gas-phase dissociative electron attachment e⁻ + AlMe3(C2H4) → AlMe2(C2H4)⁻ + CH3; ωB97M-V//ωB97X-D3(BJ) (remark: not checked against measurements); thermochemical threshold energy at 0 K 1.46 eV
the gas-phase ion-pair formation e⁻ + B(NMe2)2 → B(NMe2)⁺ + NMe2⁻ + e⁻; r2SCAN-D4//ωB97X-D3(BJ) (remark: not checked against measurements); thermochemical threshold energy at 0 K 11.04 eV
F-loss channel forming IF2⁻ in DEA to gaseous IF3; CCSD(T)//ωB97X-D3(BJ) (remark: not checked against measurements); thermochemical threshold energy at 0 K -0.94 eV
the gas-phase ion-pair formation e⁻ + AlMe2(NEt2) → AlMe(NEt2)⁺ + CH3⁻ + e⁻; B2GP-PLYP-D3(BJ)//ωB97X-D3(BJ) (remark: not checked against measurements); thermochemical threshold energy at 0 K 9.27 eV